Within DFT-r2SCAN, orthorhombic ordered PbZr0.2Ti0.8O3(1 3 0) (#35) is found to have a specific surface energy of 0.92 J m⁻².
A Sb_Te center in tetragonal ordered Hg0.5Cd0.5Te (#84) was studied in the study of a defect (r2SCAN+rVV10, along one configuration coordinate), where its acceptor-related photoluminescence bandwidth (room temperature) equals 0.31 eV and its HR factor of the defect equals 35.8.
tetragonal Co4Rh5Zn(0 0 1) (#123) (slab: large) was studied in DFT-r2SCAN, where its r²SCAN adsorption energy of N equals -0.23 eV, its r²SCAN adsorption energy of O equals 0.49 eV and its r2SCAN adsorption energy of N relative to that of O equals -0.72 eV.
orthorhombic SrCa2O3 (#71) was studied in DFT-HSE06, where its calculated minimum direct band gap equals 5.16 eV and its calculated Eg (with SOC) equals 5.05 eV.
Within r2SCAN+U, tetragonal PbCu2O4 (#88) is found to have a net magnetization of 0.00 μB per atom.
rhombohedral Cu3Sc4O8 (#166) was studied in DFT-r2SCAN, where its calculated density equals 4.07 g/cc, its energy relative to the most stable decomposition products equals 132 meV/atom, its cohesive energy equals 6.01 eV atom⁻¹ and its electronic DOS g(EF) equals 0.20 per eV per atom.
orthorhombic Ca9Bi2Te6 (#36) was studied in DFT-HSE06, where its calculated minimum direct band gap equals 1.17 eV and its calculated Eg (with SOC) equals 0.94 eV.
triclinic Cu12Hg5BeSn6Se18S6 (#1) was studied in HSEsol, where its calculated density equals 6.26 g/cc and its energy relative to the most stable decomposition products equals 18 meV/atom.
Within r2SCAN+rVV10, Lu2Ta2W3Re2 (I4/mmm) is found to have an E_f of -0.13 eV atom⁻¹.
tetragonal Ta2Ru2SnTe (#122) was studied in DFT-r2SCAN, where its bulk modulus B0 equals 185 GPa.
orthorhombic HfTa3Si2(1 1 3) (#65) was studied in DFT-r2SCAN, where its work function Φ equals 4.26 eV.
tetragonal RbW18Mo8Bi4 (#123) was studied in DFT-r2SCAN, where its shear modulus equals 59 GPa and its E equals 151 GPa.
Within DFT-r2SCAN, triclinic Ti15Sn4WO40(1 0 -1) (#1) is found to have a specific surface energy of 1.12 J m⁻².
trigonal KMg6Hf11Cd3ZnB30 (#157) was studied in DFT-r2SCAN, where its calculated energy gap equals 0.00 eV.
Within DFT-r2SCAN, tetragonal Fe2MnAl(1 1 2) (#139) is found to have a specific surface energy of 1.90 J m⁻².
Within DFT-HSE06, ZnSO4 (Cmcm) is found to have a calculated minimum direct band gap of 6.20 eV, a calculated density of 3.93 g/cc and an energy relative to the most stable decomposition products of 29 meV/atom. In the lab, ZnSO4 (Pnma) shows a density of 3.8 g/cm³.
Within DFT-r2SCAN, orthorhombic LaY2S4 (#63) is found to have a calculated energy gap of 0.00 eV.
Within r2SCAN+rVV10, the (101) surface of orthorhombic CsSnBr3 (Pnma) is found to have a specific surface energy of 0.20 J m⁻².
Within DFT-r2SCAN, cubic Lu3AlS6 (#206) is found to have a volume per atom of 22.3 Å³/atom.
CoZr2N2Se2 (R-3m) was studied in DFT-r2SCAN, where its calculated density equals 6.37 g/cc, its energy relative to the most stable decomposition products equals 49 meV/atom and its cohesive energy equals 5.78 eV atom⁻¹.
rhombohedral TiW4C5 (#166) was studied in DFT-r2SCAN, where its calculated energy gap equals 0.00 eV.
Within r2SCAN+rVV10, monoclinic K2Ti3Te4 (#12) is found to have a calculated density of 4.35 g/cc, an energy relative to the most stable decomposition products of 196 meV/atom, a cohesive energy of 3.74 eV atom⁻¹ and an electronic DOS g(EF) of 0.52 per eV per atom.
rhombohedral Ti2Ta5W2Hg2B16(0001) (#166) was studied in the study of adsorption in HSE06+D4 (starting from r2SCAN's structures), where its E_ads(O) from HSE06+D4 equals 2.37 eV.
cubic Ca3Pd12Ag(3 2 1) (#229) was studied in r2SCAN+rVV10, where its specific surface energy equals 1.62 J m⁻².
Within DFT-r2SCAN, trigonal Li24CuZn7P4(0001) (#156) is found to have a specific surface energy of 0.54 J m⁻².
cubic TlCu4Au3O12 (#204) was studied in DFT-r2SCAN, where its shear modulus equals 87 GPa and its E equals 227 GPa.
Within the study of doping limits (r2SCAN+rVV10, against HSE06's band edges), monoclinic NaLi3CdGe2TeSe6 (#9) is found to have an EF − EV at the p-type doping limit of 1.05 eV, an n-type doping limit below the conduction band minimum of 1.21 eV and a min(n-type doping limit below CBM, p-type doping limit above VBM) of 1.05 eV.
Within DFT-r2SCAN, tetragonal TaAu2 (#139) is found to have a shear modulus of 51 GPa and an E of 141 GPa.
Within DFT-r2SCAN, HfPdAu (P4/nmm) is found to have a calculated energy gap of 0.00 eV.
Within DFT-r2SCAN, the (0001) surface of CaO (P63/mmc) is found to have a valence band maximum below the vacuum level of 4.54 eV.
Within DFT-r2SCAN, tetragonal Cu4FeIn3Te8 (#81) is found to have a net magnetization of 0.00 μB per atom.
Within DFT-r2SCAN, cubic CaCu3Ti2Ta2O12 (#201) is found to have a shear modulus of 102 GPa and an E of 265 GPa.